Simulation summary

crystal & system & functional & remark & result \\
\hline
the reaction SiH2OC(CH3)(CHC(CH3)(O))* → acac* + SiH2* on Mo(110) & acac: acetylacetonate & harmonic transition-state theory on rev-vdW-DF2 & this method missed its lab check on barriers & 200 °C forward rate constant, log10(k/s⁻¹) 12.6; 300 °C forward rate constant, log10(k/s⁻¹) 12.7; 400 °C forward rate constant, log10(k/s⁻¹) 12.8; log10 of the site-normalized backward rate constant in s⁻¹ at unit coverages, 300 °C 6.2 \\
NH$_{2}$* → NH* + H* on the Mo/Si-terminated (110) surface of tetragonal MoSi$_{2}$ & - & harmonic transition-state theory on RPBE//rev-vdW-DF2 & a much lower path may exist & 200 °C forward rate constant, log10(k/s⁻¹) 1.7; 300 °C forward rate constant, log10(k/s⁻¹) 3.7; 400 °C forward rate constant, log10(k/s⁻¹) 5.2; log10 of the site-normalized backward rate constant in s⁻¹ at unit coverages, 300 °C 0.3 \\
breakdown of CHC already adsorbed on iridium (211) into CH* and adsorbed C & - & harmonic transition-state theory on r2SCAN+rVV10//rev-vdW-DF2 & the same calculation in rev-vdW-DF2 missed its lab check on barriers & 200 °C forward rate constant, log10(k/s⁻¹) -0.7; 300 °C forward rate constant, log10(k/s⁻¹) 1.8; 400 °C forward rate constant, log10(k/s⁻¹) 3.5; log10 of the site-normalized backward rate constant in s⁻¹ at unit coverages, 300 °C 3.0 \\
conversion of adsorbed CH3C(O)CHCHCHC and adsorbed oxygen into adsorbed CH3C(O)CHCCHC and adsorbed OH on Ru(0001) & - & harmonic transition-state theory on rev-vdW-DF2 & this method missed its lab check on barriers & lg(k$_{f}$/s⁻¹) at 200 °C, site-normalised, unit coverages -1.9; lg(k$_{f}$/s⁻¹) at 300 °C, site-normalised, unit coverages 0.8; lg(k$_{f}$/s⁻¹) at 400 °C, site-normalised, unit coverages 2.7; log10 of the site-normalized backward rate constant in s⁻¹ at unit coverages, 300 °C 3.8 \\
the reaction CH3N* → CH2N* + H* on Si-terminated Mo5Si3(110) & - & harmonic transition-state theory on rev-vdW-DF2 & this method missed its lab check on barriers & 200 °C forward rate constant, log10(k/s⁻¹) 2.6; 300 °C forward rate constant, log10(k/s⁻¹) 4.4; 400 °C forward rate constant, log10(k/s⁻¹) 5.6; log10 of the site-normalized backward rate constant in s⁻¹ at unit coverages, 300 °C 6.2 \\
Rh(111) surface reaction cyclo[CH(O)CH$_{2}$CH$_{2}$CHCHCH]* → 1,3-cyclohexadiene* + O* & chd: 1,3-cyclohexadiene & harmonic transition-state theory on rev-vdW-DF2 & this method missed its lab check on barriers & 200 °C forward rate constant, log10(k/s⁻¹) 6.5; 300 °C forward rate constant, log10(k/s⁻¹) 7.7; 400 °C forward rate constant, log10(k/s⁻¹) 8.6; log10 of the site-normalized backward rate constant in s⁻¹ at unit coverages, 300 °C 2.9 \\
reaction TiF4* + SiI3* → TiF3* + SiFI3* on Si-terminated C49-TiSi2(021) (axes a < c < b) & - & harmonic transition-state theory on RPBE//rev-vdW-DF2 & the surface itself rearranges; an adsorbate has partly split; further bonds break past the saddle & lg(k$_{f}$/s⁻¹) at 200 °C, site-normalised, unit coverages 7.4; lg(k$_{f}$/s⁻¹) at 300 °C, site-normalised, unit coverages 8.2; lg(k$_{f}$/s⁻¹) at 400 °C, site-normalised, unit coverages 8.7 \\
splitting of surface-bound Mo(NH$_{2}$)I into surface-bound Mo(NH$_{2}$) and one iodine adatom on the (001) face of beta-Mo$_{2}$N terminated by molybdenum and nitrogen & - & harmonic transition-state theory on RPBE//rev-vdW-DF2 & the program warned about an electronic state & 200 °C forward rate constant, log10(k/s⁻¹) 8.1; 300 °C forward rate constant, log10(k/s⁻¹) 8.9; 400 °C forward rate constant, log10(k/s⁻¹) 9.4 \\
reaction Cu(CH3CH(CH2)CH3)* → Cu(CH3C(CH2)CH3)* + H* on Al-terminated θ-CuAl2(001) & - & harmonic transition-state theory on optB88-vdW//rev-vdW-DF2 & the same calculation in rev-vdW-DF2 missed its lab check on barriers; the barrier may be too low, as DFT didn't follow the whole path & 200 °C forward rate constant, log10(k/s⁻¹) 5.8; 300 °C forward rate constant, log10(k/s⁻¹) 7.1; 400 °C forward rate constant, log10(k/s⁻¹) 8.0; log10 of the site-normalized backward rate constant in s⁻¹ at unit coverages, 300 °C 7.0 \\